[r2SCAN] trigonal BiCl3S3 in P-3: density = 3.06 g/cm3, energy above the convex hull of competing phases = 32 meV per atom, crystal binding energy relative to isolated atoms = 2.77 eV/atom
[DD-r2SCANH with spin-orbit coupling] CsK2TlNbO3F3 in I4mm: calculated energy band gap = 4.3 eV
[r2SCAN] tetragonal AgPt3Sn6 in I4/mmm: shear modulus = 33 GPa, tensile modulus = 90 GPa
[r2SCAN] Pt4Ga3Ge4 in P63/mmc: density = 10.95 g/cm3, crystal binding energy relative to isolated atoms = 4.70 eV/atom, electronic density of states at the Fermi level N(EF) = 0.318 per eV per atom
[r2SCAN+rVV10] rhombohedral AgF2Na in R-3m: shear modulus = 13 GPa, tensile modulus = 37 GPa
[r2SCAN+U, at the excited state's structure] calcium scandium silicate garnet: depth of the Ce³⁺ 5d level below the conduction band minimum = 1.07 eV
[r2SCAN+rVV10] orthorhombic Cl2IY in Cmcm: bulk modulus B0 = 26 GPa
[r2SCAN+rVV10] orthorhombic Ag2CsPdRbTe3 in Pbcm: ΔEf = -0.6 eV/atom
[r2SCAN] monoclinic In2Se7Y4 in P21/m, (001) surface: surface energy per unit area = 0.0 J/m2
[the study of doping limits (r2SCAN, against HSE06's band edges)] tetragonal Mg3Te4Zn in I-42m: n-type dopability limit below the conduction-band minimum (CBM) = 0.33 eV
[r2SCAN] orthorhombic cobalt aluminide (CoAl) in Imma: mean atomic volume = 12 Å^3/atom
[HSE06] cubic tin nitride (Sn3N4) in I-43d: ΔEf = 0.4 eV/atom